{"compound": "NbZnGa", "space_group": "P4/nmm, tetragonal", "method": "PBEsol", "elastic tensor component C33 [GPa]": 282.6, "elastic tensor component C44 [GPa]": 60.58, "Poisson's ratio ν_H in the Hill approximation": 0.285, "polycrystalline longitudinal sound velocity [km s⁻¹]": 5.511, "transverse acoustic velocity v_T in polycrystalline form [km s⁻¹]": 3.023, "Debye temperature from elastic constants [K]": 404.5}
{"compound": "Hf3Pt2Ag3", "space_group": "P-62m", "method": "PBEsol", "elastic tensor component C33 [GPa]": 187.2, "elastic tensor component C44 [GPa]": 63.43, "Γ-point frequency of the computational cell's topmost phonon branch [cm⁻¹]": 163.7, "Poisson's ratio ν_H in the Hill approximation": 0.330, "polycrystalline longitudinal sound velocity [km s⁻¹]": 3.961, "transverse acoustic velocity v_T in polycrystalline form [km s⁻¹]": 1.994}